DFT results

the Y3Pt2Ni (110) surface [P4/mmm] (t_film = 12.1 Å) was studied in r2SCAN+rVV10, where its density of states within about 0.2 eV of the Fermi level equals 0.617 states/eV per atom.

Within PBEsol, the LaYRhCu (110) surface [F-43m] (t_film = 12.3 Å) is found to have a density of states within about 0.2 eV of the Fermi level of 0.793 states/eV per atom.

the TiNiAl2 (001) surface [Cmcm] (t_film = 6.2 Å) was studied in HSE06, where its density of states within about 0.2 eV of the Fermi level equals 0.693 states/eV per atom.

Within r2SCAN, the RuCo2Ni (11-20) surface [P-6m2] (t_film = 5.1 Å) is found to have a density of states within about 0.2 eV of the Fermi level of 1.015 states/eV per atom, a spin polarisation near the Fermi level of -27.69 % and a largest spin moment on one atom of 2.154 μB.